{"formula": "Heusler Cu₂ZrAl", "sg": "Fm3̄m", "xc": "r²SCAN", "shear modulus of elasticity [GPa]": 55.3, "Young's modulus [GPa]": 147, "Poisson's ratio": 0.33, "theoretical density [g/cm³]": 6.82, "K [GPa]": 141, "Ranganathan–Ostoja-Starzewski anisotropy index": 0.56}
{"formula": "Sc₆Ga₂C", "sg": "Fm3̄m", "xc": "r²SCAN", "magnetization [T]": 0.074, "spin polarization at the Fermi level [%]": 25}
{"formula": "Y3CSe2", "sg": "Fddd", "xc": "HSE06", "calculated E_gap [eV]": 0.00}
{"formula": "V2W3Mo4", "sg": "P-3m1", "xc": "r²SCAN", "ε2^inter(0.5 eV)": 38, "ε2^inter(0.75 eV)": 28, "ε2^inter(1 eV)": 39, "ε2^inter(1.25 eV)": 37, "ε2^inter(1.5 eV)": 34, "ε2^inter(2 eV)": 25}